Hf₅TiN₆ (R32, rhombohedral), neutral point defect Bᵢ, 48 atoms/cell
functional: DFT (PBEsol)
density of states N(E) averaged over approximately E_F ± 0.4 eV: 0.279 states/eV per atom